According to r²SCAN on r²SCAN+rVV10 geometries, a surface Ru atom (bonded to 3 H and 9 Ru, and to Si of the adsorbate; 0.2 Å above the adsorbate-free surface's top heavy atom) beside intact adsorbed SiCl2 on Ru(0001) with 1 ML of H in fcc sites (0.99 nm⁻² coverage) (remark: a bond of the surface opens) has an atoms-in-molecules (AIM) charge on Ru in the ground state of 0.10 e and a q_Bader(Ru) with the core hole (hole charge included) of -0.20 e.
At the r2SCAN meta-GGA level, an extra Ru atom in amorphous SrTiO3 (charge +3, mean over cells' lowest sites) (remark: a learned potential made the glass) shows a Bader effective charge of Ru, positive for electron loss of 1.42 e and a total spin moment of the cell of 2 μB.